First-principles data

crystal, space group, case, method, result
NbNiSi3, Cmmm, -1.6% uniaxial strain along [001], DFT-r2SCAN, maximum first-shell bond length around niobium 3.371 Å; mean lateral strain ε_lat 0.420 %
foordite SnNb2O6, -, "(001) biaxial strain, ε = +1.5%", DFT-r2SCAN, maximum first-shell bond length around niobium 2.183 Å; strain perpendicular to the (001) plane -1.083 %
Nb3WMo3, Fmm2, -, DFT-r2SCAN, maximum first-shell bond length around niobium 3.330 Å
VNbCN, C2/m, P = 9 GPa, DFT-r2SCAN, maximum first-shell bond length around niobium 2.194 Å; volumetric change -2.832 %
Zr2NbReS8, Imm2, -, r2SCAN+D3(BJ), maximum first-shell bond length around niobium 2.499 Å
Nb2TiN3, Immm, "(100) biaxial strain, ε = -1.5%", DFT-r2SCAN, maximum first-shell bond length around niobium 2.226 Å; strain perpendicular to the (100) plane 1.264 %
TaNbO5, Pm, at 2.5 GPa, DFT-r2SCAN, maximum first-shell bond length around niobium 2.245 Å; volumetric change -1.107 %
CrB-type NbB, Cmcm, under uniaxial strain of -2% in the [100] direction, DFT-r2SCAN, maximum first-shell bond length around niobium 2.603 Å; mean lateral strain ε_lat 0.469 %
TaNb3W2Mo6, Immm, P = 6 GPa, DFT-r2SCAN, maximum first-shell bond length around niobium 2.774 Å; volumetric change -2.269 %
TiNb2MoS8, Imm2, P = 1.5 GPa, r2SCAN+D3(BJ), maximum first-shell bond length around niobium 2.459 Å; volumetric change -3.091 %
CaNb2S6, C2/m, under uniaxial strain of -2% in the [100] direction, DFT-HSE06, maximum first-shell bond length around niobium 2.785 Å; mean lateral strain ε_lat 0.742 %
NbRu3O8, C2/m, "(001) biaxial strain, ε = +2%", DFT-r2SCAN, maximum first-shell bond length around niobium 2.003 Å; strain perpendicular to the (001) plane -3.034 %
Ti3Nb3Ge4, Amm2, "(001) biaxial strain, ε = +2%", DFT-r2SCAN, maximum first-shell bond length around niobium 2.756 Å; strain perpendicular to the (001) plane -1.368 %
Nb3Ru5Ni4, Pmmm, "(100) biaxial strain, ε = -2%", DFT-r2SCAN, maximum first-shell bond length around niobium 2.699 Å; strain perpendicular to the (100) plane 2.075 %
Nb5B6, Cmmm, "(001) biaxial strain, ε = +0.5%", DFT-r2SCAN, maximum first-shell bond length around niobium 2.593 Å; strain perpendicular to the (001) plane -0.322 %
Nb3W6Ta2Mo, Immm, -, DFT-r2SCAN, maximum first-shell bond length around niobium 3.239 Å
NbVMo4, P2_1/m, "(001) biaxial strain, ε = -1.2%", DFT-r2SCAN, maximum first-shell bond length around niobium 3.192 Å; strain perpendicular to the (001) plane 1.304 %
Zr3Nb3Ir2, Pmm2, -, DFT-r2SCAN, maximum first-shell bond length around niobium 3.231 Å
Nb15Co, Cmmm, under uniaxial strain of +0.8% in the [010] direction, DFT-r2SCAN, maximum first-shell bond length around niobium 3.340 Å; mean lateral strain ε_lat -0.319 %
TaNb10, C2/m, at 5 GPa, DFT-r2SCAN, maximum first-shell bond length around niobium 2.849 Å; volumetric change -2.660 %
ZrNb3Si2, Fmm2, "(010) biaxial strain, ε = -1%", DFT-r2SCAN, maximum first-shell bond length around niobium 3.398 Å; strain perpendicular to the (010) plane 0.693 %
Ta4Nb7, P-1, "(001) biaxial strain, ε = -1%", DFT-r2SCAN, maximum first-shell bond length around niobium 2.904 Å; strain perpendicular to the (001) plane 1.352 %
Nb3B4, Immm, +0.8% biaxial strain in the (010) plane, DFT-r2SCAN, maximum first-shell bond length around niobium 2.602 Å; strain perpendicular to the (010) plane -0.522 %
Ca2NbN3, C2/c, "(010) biaxial strain, ε = -3%", DFT-r2SCAN, maximum first-shell bond length around niobium 2.007 Å; strain perpendicular to the (010) plane 2.115 %
PdNb2Se6, C2/m, -1.5% biaxial strain in the (100) plane, r2SCAN+D3(BJ), maximum first-shell bond length around niobium 2.640 Å; strain perpendicular to the (100) plane 1.427 %
Ta8Nb2Pd, C2/m, +1.6% uniaxial strain along [010], DFT-r2SCAN, maximum first-shell bond length around niobium 2.854 Å; mean lateral strain ε_lat -0.575 %
Sc2TaNbO8, Pnc2, "(001) biaxial strain, ε = +2.4%", DFT-r2SCAN, maximum first-shell bond length around niobium 2.164 Å; strain perpendicular to the (001) plane -1.907 %
NbPd2, Immm, P = 6 GPa, DFT-r2SCAN, maximum first-shell bond length around niobium 2.800 Å; volumetric change -2.647 %
double perovskite Ca2LaNbO6, -, under uniaxial strain of +0.5% in the [001] direction, DFT-r2SCAN, maximum first-shell bond length around niobium 2.024 Å; mean lateral strain ε_lat -0.163 %
NbWGe2Si2, C2/m, "(001) biaxial strain, ε = +1.6%", DFT-r2SCAN, maximum first-shell bond length around niobium 2.762 Å; strain perpendicular to the (001) plane -0.886 %
NbMoTe4, Amm2, -0.8% uniaxial strain along [100], r2SCAN+rVV10, maximum first-shell bond length around niobium 2.800 Å; mean lateral strain ε_lat 0.276 %
TiNb3Ga4, Pmm2, "(001) biaxial strain, ε = +2%", DFT-r2SCAN, maximum first-shell bond length around niobium 3.265 Å; strain perpendicular to the (001) plane -1.242 %